Computed values

We ran r2SCAN on Co6W7 (space group R-3m) and found that its heat of formation is 0.08 eV atom⁻¹.

When Ba2H2Te (space group I4/mmm) is calculated with r2SCAN, the heat of formation is -1.23 eV atom⁻¹.

When a neutral Ti vacancy (8-fold site) in Ti2Ge (space group P4/nmm) (24-atom cell, Ti-rich) is calculated with HSE06 (remark: doubtful: it includes the strain energy of another functional's geometry), the defect formation energy is 1.41 eV.

When a neutral Ge vacancy (site 3 of 6) in Sn3Ge7Si2 (space group C2) (36-atom cell) is calculated with HSE12s, the DOS near E_F (about ±0.4 eV) is 0.147 states/eV per atom.